Computed values

compound & space group & system & functional & remark & result & measured \\
\hline
cubic Zr$_{31}$MoN$_{32}$ & Pm$\bar{3}$m & - & r²SCAN & - & magnetization M 0.00 Bohr magnetons per atom & - \\
tetragonal Gd$_2$Hg & I4/mmm & - & r²SCAN & - & bulk modulus K 56 GPa & - \\
Ba2Cu3VS6 & C2/c & - & HSE06 & - & calculated minimum direct energy gap 1.65 eV & - \\
tetragonal MgNi$_2$Si$_2$ & I4/mmm & (105) facet, no spin & r²SCAN & - & electron work function 4.18 eV & - \\
cubic SiAs$_4$Se$_8$ & F$\bar{4}$3m & (100) facet & RPBE & relaxed again to a volume 10% larger than its try's & ΔE_H (RPBE) 0.92 eV & - \\
orthorhombic LaNi$_5$P$_3$ & Cmcm & - & r²SCAN & - & formation energy per atom -0.86 eV atom⁻¹ & - \\
monoclinic Ba$_2$Pd$_9$Sb$_3$ & C2/c & species: N2 O2 & r²SCAN & - & energy released on N$_2$ uptake 0.04 eV per molecule; first-step N$_2$ uptake by mass 3.5 %; energy released on O$_2$ uptake 7.05 eV per molecule; first-step O$_2$ uptake by mass 2.0 % & - \\
triclinic Hf$_7$Re(P$_2$O$_7$)$_8$ & P1 & - & r²SCAN & - & bulk modulus K 27 GPa & - \\
tetragonal Cu$_5$Au$_4$ & I4/mmm & (100) facet & r²SCAN & - & surface formation energy 1.33 J/m² & - \\
ZrO2 & P6222 & no spin & r²SCAN & - & calculated bandgap energy 5.10 eV & ZrO2 (phase not stated): band gap = 5.8 eV (gate oxide) \\
B2 YRh & Pm-3m & - & LDA & - & shear modulus 37 GPa; tensile modulus 101 GPa & - \\
tetragonal NpZnGe$_2$ & P4/mmm & - & r²SCAN & - & calculated bandgap energy 0.00 eV & - \\